Calculated properties

Q: What does DFT (r2SCAN) give for a neutral Gd vacancy (VGd) in NiGd2BaO5 (space group Immm)?
A: The M_tot(with vacancy) − M_tot(pristine) is 8 μB.

Task: estimate the r²SCAN+U result for interstitial O (O_i) in NiBi2O6 (space group P42/mnm) (remark: may include the filling of a band).
Answer: binding energy of a single interstitial O atom -1.78 eV

Task: estimate the optB86b-vdW result for PdTa2S6 (space group C2/m).
Answer: area-normalized exfoliation energy 25.5 meV/Å^2

Q: What does DFT (r2SCAN) give for the Fe interstitial (Fe_i) in Al6MgO10 (space group Cm) (remark: may include the filling of a band)?
A: The binding energy of a single interstitial Fe atom is -5.49 eV.